DFT results

trigonal La3Ga5SnO14 [P321] / DFT (r2SCAN) / incompressibility: 138 GPa
La4Ag3Zn [Pmm2] / DFT (r2SCAN) / nearest-neighbour bond length d(Ag–Zn): 2.93 Å / nearest-neighbour Ag–Ag distance: 2.96 Å / nearest-neighbour bond length d(La–Ag): 3.20 Å / nearest-neighbour bond length d(La–Zn): 3.23 Å
hexagonal Ti6Si2B [P-62m] / DFT (r2SCAN) / electric field gradient V_zz at Si: 3.29 ×10²¹ V/m² / silicon electric field gradient (EFG) asymmetry parameter: 0.00 / electric field gradient V_zz at B: -0.72 ×10²¹ V/m² / boron electric field gradient (EFG) asymmetry parameter: 0.00 / magnitude of the B quadrupole coupling constant: 0.703 MHz / highest nuclear quadrupole resonance frequency of boron: 0.351 MHz
BaFeF5 [C2/c] / r2SCAN+U / nearest-neighbour bond length d(Fe–F): 1.91 Å / nearest-neighbour bond length d(Ba–F): 2.69 Å
tetragonal CsAlF4 [I4/mcm] / r2SCAN+SOC / magnitude of the valence-band spin splitting: 0.00 meV / valence-band spin-splitting coefficient α: 0.00 eV Å / spin splitting of the conduction band: 0.00 meV / coefficient α of the linear-in-k spin splitting in the conduction band: 0.00 eV Å
orthorhombic Rb4At3Br [Cmmm] / r2SCAN+rVV10 shifted to the HSE06 gap / zero-frequency electronic refractive index: 1.75 / high-frequency dielectric constant: 3.05 / refractive index n (λ = 589 nm): 1.79 / birefringence in the long-wavelength limit: 0.002 / refractive-index anisotropy at 589 nm: 0.002 / V_d: 22
cubic Sm3GaC [Pm-3m] / DFT (r2SCAN) / interband ε_2 at 0.5 eV: 31 / interband ε_2 at 0.75 eV: 26 / interband ε_2 at 1 eV: 20 / interband ε_2 at 1.25 eV: 16 / interband ε_2 at 1.5 eV: 16 / interband ε_2 at 2 eV: 21
trigonal Cs3CaNp2O9 [P3m1] / r2SCAN+U / electric field gradient V_zz at Ca: -0.34 ×10²¹ V/m² / calcium electric field gradient (EFG) asymmetry parameter: 0.00 / magnitude of the Ca quadrupole coupling constant: 0.335 MHz / highest nuclear quadrupole resonance frequency of calcium: 0.072 MHz